Simulation summary

Q: What does r²SCAN give for the (11-20) facet of trigonal NiCo3Rh2 (space group #156) (film thickness 3.9 Å)?
A: The DOS within ~0.2 eV of E_F is 0.912 states/eV per atom, the spin polarization ratio near the Fermi energy is -56.09 % and the maximum local spin moment is 2.186 Bohr magnetons.

Task: estimate the SG4 result for the (010) facet of orthorhombic IrBa2O3 (space group #71) (film thickness 8.0 Å).
Answer: DOS within ~0.2 eV of E_F 0.454 states/eV per atom